Calculated properties

With r2SCAN, we obtain for Rb2GeF4Br2 (No. 139) a static εr of 4.6.
With rVV10, we obtain for Mg4Te3O (P-43m) a Voigt–Reuss–Hill shear modulus of 15.26 GPa, a Hill-averaged Young's modulus of 41.19 GPa, an elastic constant C11 of 61.07 GPa, an elastic constant C12 of 37.96 GPa, an elastic constant C44 of 18.38 GPa and a Poisson's ratio (Voigt–Reuss–Hill average) of 0.350.
With HSE06, we obtain for MgZr3 (No. 139) (under biaxial strain of -0.75% in the (001) plane) a computed band gap of 0.00 eV.
With LDA, we obtain for Hg3ZnSeTe3 (No. 25) (remark: doubtful: it includes the strain energy of another functional's geometry) a heat of formation of -0.21 eV atom⁻¹.
With PBEsol, we obtain for LaAuSe2 (No. 12) a computed direct band gap of 1.111 eV.
With rVV10, we obtain for HfTe2 (No. 164) (external pressure of 1 GPa) (remark: without LO-TO splitting) an ω_max(Γ) of 173 cm^-1.
Calculations on RuSn2 (No. 140) (under biaxial strain of -0.8% in the (100) plane) with revTPSS yield a mean density of states in a window of roughly ±0.2 eV centred on EF of 0.644 states/eV per atom.
With r2SCAN, we obtain for Cd2SeTe (No. 160) a computed direct band gap of 0.636 eV.
Calculations on Ba2MgInZn2Ga4 (C222) (-1.5% biaxial strain in the (001) plane) with PBEsol yield a volume per atom of 22.5 Å3/atom.
With vdW-DF-cx, we obtain for HfTaPd10 (C2/m) a mean density of states in a window of roughly ±0.4 eV centred on EF of 0.504 states/eV per atom.
With r²SCAN-L, we obtain for Sc2SbAs (No. 166) a computed band gap of 0.00 eV.
With rVV10, we obtain for Ti2Mo2Se5Te3 (No. 156) (under biaxial strain of +2% in the (0001) plane) a lowest zone-center optical phonon frequency (negative if imaginary) of 11.95 cm^-1.